Computed values

We ran HSE06 on Be on Si's site in 4H-SiC (P63mc) (4H polytype, charge 0, spin 1, on the hexagonal site of Si, about Cs symmetry, nucleus: C with 4 Si at 1.88 to 1.90 Å, 3.01 Å from the atom with the most spin, mean of 2 alike) and found that its principal ¹³C hyperfine coupling constant of smallest magnitude is 1.91 MHz, its A(¹³C) principal value (second largest in magnitude) is 2.31 MHz, its ¹³C hyperfine tensor eigenvalue with the largest absolute value is 9.94 MHz and its core-polarization correction to the ¹³C Fermi-contact hyperfine coupling is -2.98 MHz.

We ran HSE06 on B_C–Mg_C in diamond (C) (charge +1, spin 1, about C3v symmetry, nucleus: C with 4 C at 1.53 to 1.55 Å, 2.34 Å from the atom with the most spin, mean of 3 alike) and found that its principal ¹³C hyperfine coupling constant of smallest magnitude is 9.12 MHz, its A(¹³C) principal value (second largest in magnitude) is 9.27 MHz, its ¹³C hyperfine tensor eigenvalue with the largest absolute value is 16.5 MHz and its core-polarization correction to the ¹³C Fermi-contact hyperfine coupling is -2.34 MHz.